Crystal & Space group & System & Method & Result \\
\hline
Pb4S3Se & P21/m & (010) surface, 4.2 Å film & MACE-MPA-0 (machine-learned potential) & surface energy 0.16 J/m² \\
Ca$_4$CuNi$_3$Si$_8$ & C2/m, no. 12 & - & HISS & density of states within about 0.4 eV of the Fermi level 0.221 states/eV per atom; energy of mixing from CaNiSi2 and CaCuSi2 in the P63/mmc structure -7.510 meV/atom \\
La$_3$ScLu$_4$S$_{12}$ & Pm, no. 6 & - & PBEsol & volume 22.7 Å³ per atom \\
W2S3Te & C2/m & - & HSE06+D3(BJ) & electron effective mass 0.53 electron masses \\